{"formula": "amorphous In-Ga-Zn oxide (In:Ga:Zn = 2:3:1)", "case": "O atom (bonded to 2 Ga and 1 Zn; 3.97 Å from the defect) at interstitial H (charge +1; as a hydroxyl; nearest metals Ga at 2.4 Å, Ga at 2.5 Å, Ga at 2.8 Å, Ga at 2.8 Å and In at 3.2 Å)", "xc": "r²SCAN", "remark": "such values missed their lab check; a learned potential made the glass", "¹⁷O QCC (C_Q) [MHz]": 3.84, "η (EFG)": 0.47}
{"formula": "β-gallia", "case": "Zn on the Ga site, charge 0, spin 1/2, on the Ga site with 4 O at a mean 1.84 Å, about Cs symmetry, nucleus: Ga with 6 O at 1.94 to 2.09 Å, 3.71 Å from the atom with the most spin", "xc": "DD-PBE0 on HSE06 geometries", "remark": "the isotropic part lacks core polarization", "⁶⁹Ga isotropic hyperfine coupling [MHz]": -3.09, "dipolar hyperfine coupling T(⁶⁹Ga) (A∥ = A_iso + 2T) [MHz]": 0.33}
{"formula": "the aqueous cleavage of the Si-C bond of SiF3-CH3 (a cluster model of a low-k organosilicate) by OH⁻", "case": "1 further explicit water, etchant at 1 mol/L, associative path", "xc": "ωB97M-V/SMD//B3LYP-D4", "remark": "this method missed its lab check; the change with temperature is unreliable; with so few waters the separated reactants lie too high, so the etchant seems too reactive", "largest free energy barrier at 80 °C measured from the reactants or any preceding minimum [kJ mol⁻¹]": 146.1, "lg(k/s⁻¹) per bond from Eyring theory at 80 °C and c(etchant) = 1 mol/L": -8.7}
{"formula": "free pair of neutral carbon and nickel atoms", "case": "lowest-lying state found, classical elastic scattering, repulsive part of the interaction, Ni initially at rest, vs. C lab kinetic energy", "xc": "scalar-relativistic r²SCAN", "remark": "not checked against measurements", "S_n at 120 eV [eV Å²]": 60.3, "S_n at 361 eV [eV Å²]": 108, "S_n at 1205 eV [eV Å²]": 172, "S_n at 3614 eV [eV Å²]": 213}
{"formula": "a-SiO2 with 4.1 Si-CH3 groups/nm²", "case": "etch step (*O)3Si(CH3) + HF(g) + H2O(g) → (*O)2SiF(CH3) + *OH + H2O(g) (HF breaking the Si-O back bond, with H2O as the proton's relay), at the Si atom initially coordinated to three O at 1.61, 1.64 and 1.66 Å and one C at 1.84 Å, breaking the 1.66 Å bond, 1.45 nm² supercell", "xc": "r²SCAN+rVV10", "remark": "may include the release of crowding strain; one patch of a glass that a learned potential made; one site of one small amorphous model", "ZPE contribution to the overall reaction energy (reactants and products both separated) [eV]": 0.07}
{"formula": "amorphous InGaZnO4 (cooled at 270 K/ps)", "case": "metal with a share of the trapped electrons at interstitial H (charge -1; with two electrons trapped on metals)", "xc": "r²SCAN", "remark": "such values missed their lab check, which had only other elements; a learned potential made the glass; some sites may ionize in a larger cell; some sites aren't minima in HSE06; some sites include a lasting rearrangement of the glass; most sites are probably less stable than at charge +1", "35-site mean of the magnitude of C_Q = eQV_zz/h for In-115 where the atom in question is In [MHz]": 303, "smallest ¹¹⁵In NMR quadrupolar coupling magnitude C_Q among 35 sites where the atom in question is indium [MHz]": 111, "¹¹⁵In quadrupole coupling e²qQ/h (C_Q), largest magnitude among 35 sites occupied by In [MHz]": 540, "standard deviation (1σ) of the magnitude of the ¹¹⁵In quadrupolar coupling constant C_Q over 35 In sites [MHz]": 85, "mean magnitude of the ¹¹⁵In quadrupolar coupling constant C_Q over the 15 sites coordinated by 3 O [MHz]": 341, "mean magnitude of the ¹¹⁵In quadrupolar coupling constant C_Q over the 15 sites coordinated by 4 O [MHz]": 276}
{"formula": "elementary step CH2NH2* → CH2NH* + H* on Si-terminated MoSi2(10-11) (hexagonal phase)", "xc": "harmonic transition-state theory on RPBE//rev-vdW-DF2", "remark": "the surface itself rearranges", "log10(k_f/s⁻¹) at 200 °C": 4.6, "log10(k_f/s⁻¹) at 300 °C": 6.1, "log10(k_f/s⁻¹) at 400 °C": 7.1}
{"formula": "tetragonal HfO2 in P42/nmc with Si on 12.5% of cation sites, dopants filling adjacent cation planes in sequence, normal to b of the polar phase", "case": "Hf28Si4O64 cell at its equilibrium lattice parameters", "xc": "r²SCAN+rVV10", "crystal volume per cation-sublattice site [Å^3]": 32.01}
{"formula": "an isolated pair of neutral H and Ba atoms", "case": "lowest electronic state found, the interaction energy over the bare nuclei's repulsion", "xc": "scalar-relativistic r²SCAN", "remark": "not checked against measurements", "screening function at an interatomic distance of 1.2 Å": 0.00895, "screening function at an interatomic distance of 1.3 Å": 0.00556, "screening function at an interatomic distance of 1.4 Å": 0.00282, "screening function at an interatomic distance of 1.5 Å": 0.000585, "screening function at an interatomic distance of 1.6 Å": -0.00126, "screening function at an interatomic distance of 1.8 Å": -0.00401}
{"formula": "rutile TiO2 supercell (8 formula units) with 1 B and 1 Ta substituting for Ti atoms", "case": "lowest-energy configuration found, relaxed to zero stress, space group P1, parent rutile axes with a ≤ b", "xc": "PBEsol on r²SCAN+rVV10 geometries", "remark": "not checked against measurements", "mean Z*_aa(Ti) [e]": 5.53, "⟨Z*_bb⟩ of Ti [e]": 5.79, "mean Ti Born charge Z* parallel to the c axis [e]": 6.98, "mean Z*_aa(Ta) [e]": 7.40, "⟨Z*_bb⟩ of Ta [e]": 8.12, "mean Ta Born charge Z* parallel to the c axis [e]": 7.61}
{"formula": "gaseous VO(OiPr)", "case": "name: isopropoxooxovanadium", "xc": "CCSD(T)//ωB97X-D3(BJ)", "remark": "not checked against measurements", "vertical ionisation energy (VIE) [eV]": 8.00, "adiabatic ionization potential [eV]": 7.27, "VEA [eV]": 1.18, "AEA [eV]": 1.37, "first VDE of the corresponding monoanion [eV]": 1.43}
{"formula": "W_i in amorphous Ta4N", "case": "seeded in the largest open-volume sites and relaxed, site-averaged", "xc": "r²SCAN", "remark": "not checked against measurements; a learned potential made the glass", "formation energy in the W-rich limit (bulk W reference) [eV]": 0.75}
{"formula": "reaction of adsorbed hfac with adsorbed N2H4 to give adsorbed Hhfac and adsorbed NH2NH on Rh(211)", "case": "Hhfac: hexafluoroacetylacetone (enol), hfac: hexafluoroacetylacetonate", "xc": "optB88-vdW//rev-vdW-DF2", "remark": "the same calculation in rev-vdW-DF2 missed its lab check; a lower minimum lies just before the saddle", "ΔE‡ from the separately adsorbed reactants [eV]": 0.32}
{"formula": "wurtzite Al0.67Sc0.33N doped with 8.33% Gd on the cation sites", "case": "zero stress, one Al28Sc16Gd4N48 SQS supercell, coherent switching path through the planar layered-hexagonal structure", "xc": "LDA", "remark": "the same calculation in r2SCAN+rVV10 missed its lab check; real films switch at far lower fields", "E_c,int from the path's maximum slope, forward direction [MV/cm]": 9.8, "intrinsic switching field from the maximum slope of the energy path, backward [MV/cm]": 10.0}
{"formula": "amorphous In-Ga-Zn oxide (In:Ga:Zn = 4:1:1)", "case": "O vacancy holding one H (charge 0; as H on metal; the missing O was bonded to 3 In and 1 Ga; nearest metals In at 2.1 Å, In at 2.4 Å, Ga at 2.6 Å, In at 3.0 Å and In at 3.0 Å)", "xc": "LAK on r²SCAN geometries", "remark": "not checked against measurements; a learned potential made the glass; this form is never the stable one in HSE06", "overall ESR hyperfine broadening from In, Ga and H nuclei (standard deviation σ) [mT]": 81.6, "standard deviation of the complete electron paramagnetic resonance line shape from hyperfine coupling to all indium, gallium and hydrogen nuclei but the single largest contributor [mT]": 30.8, "spin PR (fraction of the ~170-atom supercell)": 0.038}
{"formula": "Si(100)-(2×1):Cl with one Cl on each dimer atom", "case": "etch step (*Si)2(*SiCl)GeCl + Cl2(g) → (*Si)(*SiCl)GeCl2 + *SiCl (Cl2 breaking the Ge-Si back bond; Ge in place of the reacting Si atom), 1.18 nm² surface cell", "xc": "r²SCAN+rVV10", "remark": "not checked against measurements", "energy of adsorption before the reaction step (negative if bound) [eV]": -0.20, "reaction energy from the separated reactants to the product [eV]": -1.35}